| Crystal | System | Method | Remark | net charge on the attacked Nb by Bader partitioning [e] | Bader charge on the leaving O atom [e] | Bader charge q of the O from the incoming molecule [e] | AIM charge on the hydrogen atom being transferred [e] |
|---|---|---|---|---|---|---|---|
| vitreous Nb2O5 | reaction Nb-O + CH3OH → Nb-OCH3 + H-O of one molecule with one Nb-O bond, at the saddle point for one 3.39 Å bond chosen for a low-lying saddle, Nb under attack bound to 5 O, departing O bound to 2 Nb at 113° and 134° from the bond | r2SCAN+rVV10 | a learned potential made the glass; other bonds change too; the attacked bond doesn't fully break | 2.80 | -1.23 | -1.19 | 0.65 |